Relaxed structures from a DFT study of these cases, among others:
- the reaction O(surface) + 2 HF(g) → 2 F(surface) + H2O(g) on a rearranged form of fluorinated rutile TiO2(110), with terminal F and bridging F, after replacing 0.9 O per nm² by 2 F each
- the reaction O(surface) + F2(g) → 2 F(surface) + 1/2 O2(g) on a rearranged form of fluorinated rutile TiO2(110), with terminal F and bridging F, after replacing 0.9 O per nm² by 2 F each
- the removal of one surface atom as TiF4(g) on a rearranged form of fluorinated rutile TiO2(110), with terminal F and bridging F, after replacing 0.9 O per nm² by 2 F each
- the reaction O(surface) + 2 HF(g) → 2 F(surface) + H2O(g) on a rearranged form of fluorinated rutile TiO2(110), with terminal F and bridging F, after replacing 1.7 O per nm² by 2 F each
- the reaction O(surface) + F2(g) → 2 F(surface) + 1/2 O2(g) on a rearranged form of fluorinated rutile TiO2(110), with terminal F and bridging F, after replacing 1.7 O per nm² by 2 F each
- the removal of one surface atom as TiF4(g) on a rearranged form of fluorinated rutile TiO2(110), with terminal F and bridging F, after replacing 1.7 O per nm² by 2 F each
- a rearranged form of fluorinated rutile TiO2(110), with terminal F and bridging F, after replacing 2.6 O per nm² by 2 F each
- the reaction O(surface) + 2 HF(g) → 2 F(surface) + H2O(g) on a rearranged form of fluorinated rutile TiO2(110), with terminal F and bridging F, after replacing 3.5 O per nm² by 2 F each

They can include metastable forms and reference structures, such as a clean host or a free molecule. Learned potentials proposed many of the starting structures, and made any amorphous part.

The surface at one coverage (F20H12O68Ti36), relaxed in r2SCAN+rVV10 with the first 54 atoms held:
136
Lattice="10.9719 0 0 3.3121 10.4601 0 0 0 30" pbc="T T F"
H 0.694 0.504 2
H 3.074 2.247 2
H 5.455 3.991 2
H 7.835 5.734 2
H 10.216 7.477 2
H 12.597 9.221 2
H 6.2 1.511 2.433
O 2.484 1.582 2.391
O 4.865 3.325 2.391
H 8.581 3.255 2.433
H 10.962 4.998 2.433
O 7.245 5.068 2.391
H 2.371 6.741 2.433
O 9.626 6.812 2.391
H 4.751 8.485 2.433
O 12.007 8.555 2.391
H 7.132 10.228 2.433
O 3.415 10.299 2.391
O 6.676 0.872 3.001
O 9.057 2.615 3.001
O 11.438 4.358 3.001
O 2.846 6.102 3.001
O 5.227 7.845 3.001
O 7.608 9.588 3.001
Ti 0 0 4.27
Ti 5.486 0 4.27
O 9.032 0.152 4.27
O 4.321 1.591 4.27
Ti 2.381 1.743 4.27
Ti 7.867 1.743 4.27
O 11.413 1.895 4.27
O 6.701 3.335 4.27
Ti 4.761 3.487 4.27
Ti 10.247 3.487 4.27
O 2.821 3.639 4.27
O 9.082 5.078 4.27
Ti 1.656 5.23 4.27
Ti 7.142 5.23 4.27
O 5.202 5.382 4.27
O 11.463 6.821 4.27
Ti 4.037 6.973 4.27
Ti 9.523 6.973 4.27
O 7.583 7.125 4.27
O 2.871 8.565 4.27
Ti 6.417 8.717 4.27
Ti 11.903 8.717 4.27
O 9.963 8.869 4.27
O 5.252 10.308 4.27
O 6.676 0.872 5.538
O 9.057 2.615 5.538
O 11.438 4.358 5.538
O 2.846 6.102 5.538
O 5.227 7.845 5.538
O 7.608 9.588 5.538
O 2.429 1.706 6.272
O 4.808 3.464 6.284
O 7.178 5.196 6.299
O 9.557 6.938 6.304
O 11.96 8.679 6.302
O 3.339 10.406 6.294
O 11.039 2.449 7.443
O 9.591 9.405 7.435
O 8.633 0.687 7.506
Ti 6.705 0.861 7.501
O 2.426 4.205 7.524
Ti 5.929 4.323 7.477
Ti 11.475 4.323 7.534
O 4.794 5.915 7.456
Ti 8.389 6.038 7.498
Ti 2.853 6.077 7.483
O 7.173 7.66 7.526
Ti 5.271 7.814 7.535
Ti 10.736 7.88 7.539
Ti 13.173 9.587 7.483
Ti 1.27 0.913 7.612
O 4.785 1.01 7.552
Ti 3.557 2.517 7.592
O 7.133 2.728 7.596
O 9.525 4.504 7.551
O 11.913 6.225 7.586
O 3.305 7.969 7.579
Ti 7.625 9.542 7.639
O 5.681 9.681 7.602
Ti 9.087 2.556 7.651
O 2.399 1.742 8.764
O 7.122 5.252 8.846
O 9.528 7.001 8.848
O 10.975 0.054 8.875
O 4.747 3.518 8.851
O 11.893 8.727 8.859
F 6.72 0.635 9.439
F 11.391 4.161 9.442
O 9.264 2.56 9.457
F 3.021 6.048 9.472
F 5.186 7.588 9.454
O 7.845 9.562 9.454
F 4.635 1.523 10.63
F 6.756 3.256 10.639
F 11.538 6.694 10.633
Ti 4.673 3.49 10.721
O 9.095 5.03 10.697
Ti 7.13 5.343 10.701
Ti 9.449 6.933 10.722
O 2.956 8.465 10.697
Ti 11.999 8.817 10.739
F 5.266 10.021 10.664
Ti 0.037 0.062 10.764
Ti 8.768 10.222 10.815
Ti 10.023 3.372 10.861
O 5.201 5.309 10.919
O 9.196 0.031 11.01
Ti 3.917 6.903 10.974
O 7.666 7.035 10.969
O 10.04 8.798 10.954
O 2.957 3.526 11.145
O 11.373 1.901 11.212
F 6.695 0.947 12.097
O 11.484 4.344 12.078
O 2.785 6.17 12.132
F 5.202 7.839 12.111
O 7.593 9.685 12.124
O 8.925 2.722 12.18
Ti 1.7 2.879 12.243
Ti 5.869 9.671 12.543
F 2.571 1.139 12.643
F 5.249 3.078 12.557
F 7.235 4.653 12.588
Ti 11.976 6.095 12.63
F 10.053 6.582 12.575
F 12.073 8.097 12.572
F 3.852 10.078 12.604
Ti 7.222 2.683 12.67
F 2.016 3.236 13.938
F 5.873 9.325 14.251
F 7.272 2.462 14.39
F 12.067 5.957 14.353

The surface at one coverage (F24H12O66Ti36), relaxed in r2SCAN+rVV10 with the first 54 atoms held:
138
Lattice="10.9719 0 0 3.3121 10.4601 0 0 0 30" pbc="T T F"
H 0.694 0.504 2
H 3.074 2.247 2
H 5.455 3.991 2
H 7.835 5.734 2
H 10.216 7.477 2
H 12.597 9.221 2
H 6.2 1.511 2.433
O 2.484 1.582 2.391
O 4.865 3.325 2.391
H 8.581 3.255 2.433
H 10.962 4.998 2.433
O 7.245 5.068 2.391
H 2.371 6.741 2.433
O 9.626 6.812 2.391
H 4.751 8.485 2.433
O 12.007 8.555 2.391
H 7.132 10.228 2.433
O 3.415 10.299 2.391
O 6.676 0.872 3.001
O 9.057 2.615 3.001
O 11.438 4.358 3.001
O 2.846 6.102 3.001
O 5.227 7.845 3.001
O 7.608 9.588 3.001
Ti 0 0 4.27
Ti 5.486 0 4.27
O 9.032 0.152 4.27
O 4.321 1.591 4.27
Ti 2.381 1.743 4.27
Ti 7.867 1.743 4.27
O 11.413 1.895 4.27
O 6.701 3.335 4.27
Ti 4.761 3.487 4.27
Ti 10.247 3.487 4.27
O 2.821 3.639 4.27
O 9.082 5.078 4.27
Ti 1.656 5.23 4.27
Ti 7.142 5.23 4.27
O 5.202 5.382 4.27
O 11.463 6.821 4.27
Ti 4.037 6.973 4.27
Ti 9.523 6.973 4.27
O 7.583 7.125 4.27
O 2.871 8.565 4.27
Ti 6.417 8.717 4.27
Ti 11.903 8.717 4.27
O 9.963 8.869 4.27
O 5.252 10.308 4.27
O 6.676 0.872 5.538
O 9.057 2.615 5.538
O 11.438 4.358 5.538
O 2.846 6.102 5.538
O 5.227 7.845 5.538
O 7.608 9.588 5.538
O 2.401 1.724 6.297
O 4.784 3.48 6.303
O 7.171 5.231 6.305
O 9.535 6.963 6.308
O 11.93 8.698 6.286
O 3.337 10.438 6.286
O 8.627 0.703 7.52
Ti 1.232 0.931 7.509
O 4.762 1.03 7.52
O 10.997 2.428 7.49
O 7.132 2.744 7.549
O 2.414 4.204 7.529
O 9.492 4.496 7.518
O 4.817 5.949 7.492
Ti 8.298 6.006 7.538
Ti 5.252 7.817 7.49
Ti 10.658 7.825 7.497
O 3.306 8 7.522
O 9.588 9.427 7.498
Ti 13.15 9.566 7.454
Ti 6.703 0.843 7.551
Ti 3.663 2.62 7.557
Ti 9.057 2.598 7.561
Ti 5.929 4.337 7.645
Ti 11.47 4.362 7.589
Ti 2.841 6.079 7.583
O 11.906 6.25 7.55
O 7.167 7.682 7.565
Ti 7.58 9.574 7.609
O 5.666 9.712 7.57
O 2.375 1.75 8.835
O 4.759 3.503 8.847
F 11.928 8.717 8.783
O 14.25 10.456 8.826
O 7.156 5.205 8.854
O 9.614 6.996 8.876
O 11.344 4.247 9.431
O 7.763 9.663 9.437
O 6.71 0.835 9.537
O 9.069 2.596 9.521
O 2.982 6.137 9.47
F 5.123 7.698 9.478
Ti 0.057 0.014 10.674
Ti 5.368 0.004 10.699
Ti 2.364 1.84 10.741
Ti 10.345 3.57 10.706
O 7.617 7.048 10.719
F 2.997 8.53 10.739
O 5.208 10.286 10.743
O 4.362 1.563 10.798
Ti 7.8 1.853 10.776
O 11.399 1.873 10.849
O 6.727 3.311 10.821
O 9.134 5.08 10.83
Ti 3.914 6.802 10.755
Ti 9.425 6.972 10.753
Ti 7.146 5.323 10.894
F 9.841 8.881 10.895
F 9.132 0.306 10.968
O 2.878 3.547 10.962
O 5.194 5.405 10.958
Ti 4.699 3.475 11.082
F 11.251 6.607 11.428
F 6.714 0.844 12.014
F 9.037 2.653 12.021
F 11.44 4.185 12.147
F 5.147 7.977 12.145
F 2.758 6.247 12.159
F 7.462 9.696 12.162
F 2.486 1.244 12.642
Ti 5.586 9.735 12.619
F 3.679 10.107 12.649
F 7.399 5.276 12.749
F 9.14 7.271 12.714
F 4.867 3.39 12.818
Ti 11.966 5.87 13.164
F 10.308 5.503 13.925
F 12.06 7.46 13.854
F 1.976 4.898 14.212
Ti 8.406 6.43 14.325
F 6.911 7.351 14.264
F 5.658 9.754 14.351
F 8.049 5.012 15.276
F 9.277 7.433 15.449

The surface at one coverage (F24H12O66Ti36), relaxed in r2SCAN+rVV10 with the first 54 atoms held:
138
Lattice="10.9719 0 0 3.3121 10.4601 0 0 0 30" pbc="T T F"
H 0.694 0.504 2
H 3.074 2.247 2
H 5.455 3.991 2
H 7.835 5.734 2
H 10.216 7.477 2
H 12.597 9.221 2
H 6.2 1.511 2.433
O 2.484 1.582 2.391
O 4.865 3.325 2.391
H 8.581 3.255 2.433
H 10.962 4.998 2.433
O 7.245 5.068 2.391
H 2.371 6.741 2.433
O 9.626 6.812 2.391
H 4.751 8.485 2.433
O 12.007 8.555 2.391
H 7.132 10.228 2.433
O 3.415 10.299 2.391
O 6.676 0.872 3.001
O 9.057 2.615 3.001
O 11.438 4.358 3.001
O 2.846 6.102 3.001
O 5.227 7.845 3.001
O 7.608 9.588 3.001
Ti 0 0 4.27
Ti 5.486 0 4.27
O 9.032 0.152 4.27
O 4.321 1.591 4.27
Ti 2.381 1.743 4.27
Ti 7.867 1.743 4.27
O 11.413 1.895 4.27
O 6.701 3.335 4.27
Ti 4.761 3.487 4.27
Ti 10.247 3.487 4.27
O 2.821 3.639 4.27
O 9.082 5.078 4.27
Ti 1.656 5.23 4.27
Ti 7.142 5.23 4.27
O 5.202 5.382 4.27
O 11.463 6.821 4.27
Ti 4.037 6.973 4.27
Ti 9.523 6.973 4.27
O 7.583 7.125 4.27
O 2.871 8.565 4.27
Ti 6.417 8.717 4.27
Ti 11.903 8.717 4.27
O 9.963 8.869 4.27
O 5.252 10.308 4.27
O 6.676 0.872 5.538
O 9.057 2.615 5.538
O 11.438 4.358 5.538
O 2.846 6.102 5.538
O 5.227 7.845 5.538
O 7.608 9.588 5.538
O 2.416 1.699 6.282
O 4.816 3.458 6.282
O 7.19 5.193 6.304
O 9.565 6.922 6.296
O 11.967 8.674 6.283
O 3.338 10.394 6.291
O 11.013 2.429 7.443
O 4.794 5.909 7.437
O 9.608 9.412 7.417
O 8.652 0.701 7.499
Ti 6.712 0.857 7.534
Ti 9.112 2.556 7.492
O 2.422 4.2 7.517
Ti 5.927 4.308 7.502
Ti 2.871 6.087 7.491
O 7.186 7.658 7.503
Ti 5.3 7.804 7.537
Ti 10.675 7.842 7.47
Ti 13.188 9.573 7.465
O 4.795 1.018 7.554
Ti 3.558 2.522 7.584
O 7.162 2.733 7.597
Ti 11.491 4.345 7.562
O 9.518 4.48 7.572
Ti 8.334 6.01 7.574
O 11.911 6.217 7.596
O 3.308 7.965 7.591
O 5.673 9.677 7.619
Ti 1.279 0.898 7.652
Ti 7.634 9.557 7.667
O 2.4 1.745 8.771
O 4.748 3.523 8.842
O 7.137 5.251 8.847
O 9.546 7.037 8.84
F 11.898 8.723 8.772
O 10.933 0.048 8.88
F 6.736 0.627 9.424
F 11.394 4.095 9.428
F 5.264 7.545 9.431
O 7.869 9.544 9.435
F 9.258 2.517 9.459
F 3.049 6.026 9.459
F 4.647 1.539 10.619
F 6.762 3.22 10.646
F 11.476 6.557 10.648
Ti 4.687 3.522 10.741
O 9.135 5.003 10.677
Ti 9.575 7.041 10.739
O 3.16 8.473 10.666
F 5.255 10.078 10.684
Ti 7.246 5.35 10.786
Ti 3.314 10.256 10.758
O 5.245 5.304 10.922
Ti 8.747 10.249 10.863
Ti 10.103 3.399 11.005
Ti 3.958 6.878 10.965
O 7.744 7.03 11
O 11.353 1.876 11.224
O 2.978 3.506 11.186
O 9.982 8.846 11.16
F 12.478 10.419 11.213
O 6.771 0.794 12.145
O 11.458 4.29 12.066
O 2.796 6.161 12.112
F 5.255 7.81 12.131
O 7.549 9.681 12.111
O 8.931 2.715 12.16
Ti 1.69 2.77 12.232
Ti 7.189 2.576 12.647
F 5.263 3.044 12.566
F 7.256 4.64 12.583
Ti 11.993 6.096 12.553
F 10.053 6.571 12.592
Ti 5.847 9.634 12.593
F 3.863 10.042 12.641
F 2.6 1.108 12.683
F 12.113 8.105 12.677
Ti 11.108 9.748 12.735
F 8.884 0.168 13.79
F 9.984 9.156 13.924
F 1.822 3.12 13.953
F 12.058 5.903 14.277
F 5.909 9.315 14.299
F 7.239 2.501 14.378
